## Y5LaAs6 in C2/m
HSE06 hybrid DFT results
electronic density of states near the Fermi level (within about 0.4 eV): 0.063 states/eV per atom

## Ba4AgGe in C2/c, (001) surface, 9.2 Å film
r2SCAN meta-GGA results
γ_surf: 0.44 J/m^2

## Mg2YSnN in P4/mmm, neutral Sn-on-Y antisite, 30-atom cell, from the pure elements
r2SCAN meta-GGA results
formation energy: 4.55 eV

## (100) MoW4Nb surface in Cmm2, 9.5 Å slab
EV93 results
electronic density of states near the Fermi level (within about 0.2 eV): 0.806 states/eV per atom

## FeRuBa2O6 in Fm-3m, S(O), 1/24 substitution
TM results
remark: not the ground state; doubtful: it includes the strain energy of another functional's geometry
substitutional energy: 3.25 eV

## (110) BiIrP surface in P21/c, 8.6 Å slab
PET-OMat-S (machine-learned potential) results
γ_surf: 1.10 J/m^2

## Ag3CrS4 in I-42m
PBEsol+DMFT results
maximum long-time d-shell magnetic moment in the paramagnetic phase: 1.094 μB
instantaneous d-shell moment (maximum over sites): 2.181 μB

## (010) Ni5Si surface in Cmmm, 15.3 Å slab
HSE06 hybrid DFT results
remark: doubtful: it includes the strain energy of another functional's geometry
γ_surf: 2.45 J/m^2

## Zn3Zr12Sc in P4/mmm, Hf(Zr) (site 3 of 5), 1/24 substitution
r2SCAN meta-GGA results
electronic density of states near the Fermi level (within about 0.4 eV): 1.000 states/eV per atom

## cubic SnCa2 in Fm-3m
BEEF-vdW results
remark: doubtful: it includes the strain energy of another functional's geometry
formation energy: -0.60 eV per atom

## RbLaSiC4N8 in I-4, neutral C vacancy, 30-atom cell, from the pure elements
DFT (PBEsol) results
formation energy: 2.78 eV

## AgNi4Zr in F-43m, Cu(Ag), 1/4 substitution
r2SCAN meta-GGA results
length of lattice vector a: 6.750 Å
average bond length at the dopant site (16 nearest neighbors): 2.804 Å
ΔV/V (per-atom volumes): -1.212 %